Simulation summary

alpha-Al2O3 [R-3c], C on Al's site next to a vacancy of Al, charge 0, spin 1, about C1 symmetry, nucleus: Al with 6 O at 1.89 to 1.95 Å, part of the defect, 3.71 Å from the atom with the most spin; HSE06 (remark: the ground state is unsure; the isotropic part lacks core polarization); principal ²⁷Al hyperfine coupling of smallest magnitude: 0.28 MHz; principal ²⁷Al hyperfine coupling of second-largest magnitude: -0.38 MHz; largest-magnitude principal component of A(²⁷Al): -0.39 MHz